First-principles data

According to r2SCAN, a (101) slab of Fe4Rh5Cu intermetallic (P4/mmm, No. 123) (film 11.7 angstroms in thickness) has a surface formation energy of 2.48 J/m2. At the HISS level, a (110) slab of CaSc2Pt3 intermetallic (P4/mmm, No. 123) (film 9.2 angstroms in thickness) (remark: doubtful: it includes the strain energy of another functional's geometry) shows a surface formation energy of 1.07 J/m2. At the optB88-vdW level, a (110) slab of Ir2Ni intermetallic (Immm, No. 71) (film 13.0 angstroms in thickness) (remark: doubtful: it includes the strain energy of another functional's geometry) shows a surface formation energy of 2.52 J/m2. At the r2SCAN level, the (001) surface of LaPtGe2 (Cmcm) (6.6 Å film) shows a surface formation energy of 1.08 J/m2. At the PET-OMAD-S (machine-learned potential) level, a (100)-oriented ordered Hf0.5Zr0.5TiAs surface (I4mm, No. 107) (film 7.5 angstroms in thickness) shows a surface formation energy of 1.94 J/m2. According to mBEEF, a (001) slab of Ti2Ga intermetallic (Cmcm, No. 63) (film 11.3 angstroms in thickness) (remark: doubtful: it includes the strain energy of another functional's geometry) has a surface formation energy of 1.88 J/m2. At the r2SCAN level, a (110)-oriented ordered La2AsTe0.5S0.5 surface (Imma, No. 74) (film 9.2 angstroms in thickness) shows a surface formation energy of 0.56 J/m2. At the SevenNet-0 (machine-learned potential) level, the (0001) surface of Rb2KAs (P63/mmc) (10.7 Å film) shows a surface formation energy of 0.06 J/m2.